r²SCAN+rVV10 run on Ge(111), with one Cl on each top Ge atom, after adsorbing 3.2 Cl per nm², 1.25 nm² cell (remark: a rebuilt layer, which a real surface needn't reach; from a provisional projection) finished: mean Cl-Ge ICOHP for added chlorine bonded to 1 Ge = -6.15 eV, average Cl–Ge ICOBI of added Cl atoms coordinated to 1 Ge = 0.84